First-principles data

Mg3Sn2SiN6 in P31m, No. 157; SCAN; alloy formation enthalpy from the P3m1 parent compounds MgSnN2 and MgSiN2 -36.86 meV atom⁻¹